First-principles data

[PBEsol] RbZnSb [P-6m2]: elastic Debye temperature = 207.1 K
[r2SCAN] SnGeSi4 [P3m1]: electron effective mass = 0.28 electron masses
[r²SCAN0] NaCuS [P-6m2]: computed band gap = 2.30 eV
[PET-OMat-S (machine-learned potential)] Ga5PAs2Sb2 [Imm2]: elastic Debye temperature = 292.7 K
[PBEsol+D3] CdI2-type SiS2 [P-3m1], +1.5% uniaxial strain along [11-20]: computed band gap = 1.04 eV
[PBEsol] ordered Cs0.5Rb0.5Li2As0.5P0.5 [Pmm2] (remark: doubtful): static dielectric constant = 12.7
[PET-MAD-S 1.6 (machine-learned potential)] Cu3Au-type Pt3Pb (remark: without LO-TO splitting): highest zone-center phonon = 142 cm⁻¹
[HSE06] ordered HgS0.4Se0.2Te0.4 [C2/m]: formation energy = -0.06 eV per atom